## orthorhombic In<sub>3</sub>Au<sub>2</sub>Ba<sub>3</sub> [Cmcm, #63]
DFT-r2SCAN results
lightness in the CIE L*a*b* color space: 73
redness (a*): 3
CIELAB b* (+ yellow, − blue): 0.00
chroma in the CIE L*a*b* colour space: 3

## tetragonal NiPrB<sub>4</sub> [I4/mmm, #139]
DFT-r2SCAN results
Bader partial charge averaged over Pr sites: 1.72 e
Bader partial charge averaged over Ni sites: -0.07 e
Bader partial charge averaged over B sites: -0.41 e